According to r2SCAN meta-GGA, NdZn5 (P6/mmm) has a reflectivity at 450 nm of 58 %, a reflectivity at 550 nm of 55 %, a reflectivity at 633 nm of 53 % and a reflectivity at 650 nm of 53 %.
According to r2SCAN+rVV10, BiGe4Te5 (#71) has a reflectivity at 450 nm of 82 %, a reflectivity at 550 nm of 80 %, a reflectivity at 633 nm of 80 % and a reflectivity at 650 nm of 80 %.
According to r2SCAN meta-GGA, CaCoPZn (#129) has a reflectivity at 450 nm of 51 %, a reflectivity at 550 nm of 54 %, a reflectivity at 633 nm of 60 % and a reflectivity at 650 nm of 61 %.
At the r2SCAN meta-GGA level, AlMg2Zr (#123) shows a reflectivity at 450 nm of 48 %, a reflectivity at 550 nm of 50 %, a reflectivity at 633 nm of 54 % and a reflectivity at 650 nm of 53 %.